monoclinic HfO2 (P21/c), Si on Hf's site next to W on Hf's site, charge +2, C1 symmetry; RPBE at r2SCAN's lattice; mean distance from Si to 3 O neighbours (for the defect's Si): 1.674 Å